Simulation summary

Q: What does r²SCAN give for Ti4(CN2)N4 (#71)?
A: The D_calc is 3.83 g/cm^3, the E_hull (compound itself excluded from the hull) is 105 meV/atom, the E_coh is 6.35 eV per atom and the DOS at the Fermi level is 0.32 per eV per atom.